Computed values

PBE predicts that Pb2HfTiO6 (P4mm) (+0.8% biaxial strain in the (001) plane) (remark: doubtful) has a conduction-band effective mass of 0.87 m0.